Computed values

## (201) Sc<sub>2</sub>Pd<sub>2</sub>Pb surface (P4/mbm)
PET-MAD results
non-dissociative N<sub>2</sub> adsorption energy for structures optimised and evaluated with a machine-learning interatomic potential: -0.51 eV

## Ni3OsIr2Pt2 (P4/mmm), (104) surface
PET-MAD results
non-dissociative N<sub>2</sub> adsorption energy for structures optimised and evaluated with a machine-learning interatomic potential: -0.52 eV

## (11-1) La<sub>2</sub>Rh<sub>2</sub>Ga surface (C2/c)
PET-MAD results
non-dissociative N<sub>2</sub> adsorption energy for structures optimised and evaluated with a machine-learning interatomic potential: -1.45 eV

## (001) Y<sub>4</sub>Sn<sub>2</sub>C surface (I4/mmm)
PET-MAD results
non-dissociative N<sub>2</sub> adsorption energy for structures optimised and evaluated with a machine-learning interatomic potential: -0.31 eV

## TiMoRu2As2 (P21/m), (100) surface
PET-MAD results
non-dissociative N<sub>2</sub> adsorption energy for structures optimised and evaluated with a machine-learning interatomic potential: -0.55 eV

## ScTcSi (Pnma), (101) surface
PET-MAD results
non-dissociative N<sub>2</sub> adsorption energy for structures optimised and evaluated with a machine-learning interatomic potential: -2.20 eV

## (120) ZrMoRu<sub>2</sub>P<sub>2</sub> surface (Pmn2<sub>1</sub>)
PET-MAD results
non-dissociative N<sub>2</sub> adsorption energy for structures optimised and evaluated with a machine-learning interatomic potential: -0.90 eV

## (001) La<sub>2</sub>Sc<sub>2</sub>Sn<sub>2</sub>C surface (I4/mmm)
PET-MAD results
non-dissociative N<sub>2</sub> adsorption energy for structures optimised and evaluated with a machine-learning interatomic potential: -0.09 eV